Calculations on intermetallic Ni4Pt5Cu in No. 123 with PBEsol yield a density of states within about 0.2 eV of the Fermi level of 1.370 states/eV per atom, a spin polarisation near the Fermi level of -40.97 % and a largest spin moment on one atom of 0.739 μB.